{"compound": "CaS6Sr", "space_group": "C2", "system": "holes", "method": "HSE06 + SOC", "absolute Seebeck coefficient S(T = 900 K) at doping level N = 1e+18 cm⁻³ [μV/K]": 607, "absolute Seebeck coefficient S(T = 900 K) at doping level N = 1e+19 cm⁻³ [μV/K]": 410, "absolute Seebeck coefficient S(T = 900 K) at doping level N = 1e+20 cm⁻³ [μV/K]": 219, "absolute Seebeck coefficient S(T = 900 K) at doping level N = 1e+21 cm⁻³ [μV/K]": 76}
{"compound": "PbZrF6", "space_group": "Cmme", "system": "electrons", "method": "r²SCAN + SOC", "absolute Seebeck coefficient S(T = 900 K) at doping level N = 1e+18 cm⁻³ [μV/K]": -791, "absolute Seebeck coefficient S(T = 900 K) at doping level N = 1e+19 cm⁻³ [μV/K]": -592, "absolute Seebeck coefficient S(T = 900 K) at doping level N = 1e+20 cm⁻³ [μV/K]": -394, "absolute Seebeck coefficient S(T = 900 K) at doping level N = 1e+21 cm⁻³ [μV/K]": -192}